Simulation summary

Formula, Space group, Case, Theory, Remark, Result
(100)-oriented WTiO4 surface, "Pmn2_1, #31", slab thickness = 8.5 Å, r2SCAN, -, average distance from each atom to its closest neighbor 1.884 Å; distance between the top and bottom atomic planes of the slab 7.523 Å; minimum atomic pair distance r_min 1.795 Å
ZrSnSe4, "P2/m, #10", "nanosheet, layer number N = 1", optB88-vdW, -, density of states within about 0.2 eV of the Fermi energy 0.220 states/eV per atom
Ge2SiN4, "I-42d, #122", "substitutional Al on the Ge site, substitution level 1/8", PBEsol, -, M_tot per cell 0.999 Bohr magnetons; maximum local spin moment 0.063 Bohr magnetons
Co2PtNi, "Pmmm, #47", "neutral C at an interstitial site, 32-atom supercell, referenced to the pure elements", PBEsol, -, formation energy E_f 1.29 eV
(110)-oriented W2Mo surface, "Cmme, #67", slab thickness = 5.1 Å, r2SCAN, -, work function Φ 4.30 eV
In9Al2GaAs12, Cm, -, MACE-MPA-0 (machine-learned potential), -, volume 28.1 Å³ per atom
In2GaAlSb4, P-4m2, "Si substituting for Ga, 1 in 4", TPSS, doubtful: it includes the strain energy of another functional's geometry, energy of substitution 1.20 eV
ordered ZnSn0.5Si0.5N2, "Pc, #7", -, PBE, -, electron effective mass m* 0.19 m_e
ordered WTe0.75Se1.25, -, nanosheet, PBEsol, doubtful: the cell and its end members may not have kept one structure, E_mix (reference: WTe2 and WSe2 sheets of the same type) 10.45 meV/atom
Cu2HfZr3, Cm, -, r2SCAN, -, density of states within about 0.4 eV of the Fermi energy 0.923 states/eV per atom
SnSi6C7, "R3m, #160", -, PET-OMAD-S (machine-learned potential), -, bulk modulus B0 198 GPa
Pt3Au2Cu, C2/m, "(100) surface, 8.6 Å film", PBE, -, surface energy per unit area 1.49 J/m²
(11-20)-oriented GaBP2 surface, "P3m1, #156", slab thickness = 5.2 Å, PBEsol, -, average distance from each atom to its closest neighbor 2.026 Å; distance between the top and bottom atomic planes of the slab 4.053 Å; minimum atomic pair distance r_min 1.895 Å
Al2InGa3P6, "Cm, #8", -, r2SCAN, -, ΔHf -0.36 eV atom⁻¹
ordered PbTe0.75S0.25, "Pm-3m, #221", -, PBE, doubtful: the gap is so narrow that the bands may be crossed or inverted, calculated band gap Eg 0.08 eV
(001)-oriented tetragonal tungsten silicide surface, "I4/mmm, #139", slab thickness = 7.8 Å, PBE, -, density of states within about 0.2 eV of the Fermi energy 0.604 states/eV per atom